[DFT-HSE06] Zr3NbPd2 (P4/mmm), (101) surface, 12.7 Å film: electron work function = 3.85 eV
[DFT-r2SCAN] La3Bi2Te (P-3m1), (11-20) surface, 4.6 Å film: electron work function = 2.96 eV